First-principles data

formula & symmetry & case & observed & method & remark & surface energy γ [J/m²] \\
\hline
CoNiSi2 & Pmm2 & (110) surface, 6.5 Å film & - & GGA-PBE & doubtful: it includes the strain energy of another functional's geometry & 1.36 \\
cubic gallium monoarsenide (110) & - & 10.1 Å film & surface energy 0.76 J/m² ((110) face, fracture surface energy) & GGA-PBEsol & - & 0.70 \\
Al2Hf4CN (11-20) & P-3m1 & 6.4 Å film & - & GGA-PBEsol & - & 2.32 \\
Mo4Ta (110) & I4/m & 14.9 Å film & - & PET-OMAD-S (machine-learned potential) & - & 3.32 \\
thorium oxide selenide (100) & P4/nmm & 4.0 Å film & - & r²SCAN & - & 0.60 \\
L12 NiPt3 (111) & Pm-3m & 4.5 Å film & - & SevenNet-0 (machine-learned potential) & not the ground state & 1.52 \\
TaTiC2 (11-20) & R-3m & 4.7 Å film & - & GGA-PBE & - & 3.65 \\
Cd4SSeTe2 (010) & Cm & 11.0 Å film & - & Stillinger-Weber (force field) & - & 0.65 \\
B1 indium mononitride (001) & - & 11.6 Å film & - & MACE-MPA-0 (machine-learned potential) & - & 0.73 \\
ScAuO2 (10-10) & P63/mmc & 5.6 Å film & - & MACE-MPA-0 (machine-learned potential) & - & 0.76 \\
Zn2Mg3O5 (100) & C2/m & 17.3 Å film & - & SevenNet-l3i5 (machine-learned potential) & - & 2.13 \\
GaNi2As (010) & Pmn21 & 10.9 Å film & - & vdW-DF2 & doubtful: it includes the strain energy of another functional's geometry & 1.12 \\